DFT results

the HfTaNb2C4(11-20) surface (R3m) (4.8 Å film) was studied in DFT-r2SCAN, where its specific surface energy equals 3.61 J m-2. Within PBEsol+SOC, the (100) surface of NpAs2 (P4/nmm) (5.9 Å film) is found to have a work function of 3.93 eV.